Calculations on ZnLiPd2Pt4Mg8 (P2/m, #10) with PET-MAD-S 1.6 (machine-learned potential) (remark: without LO-TO splitting) yield a highest zone-center phonon of 387 cm-1.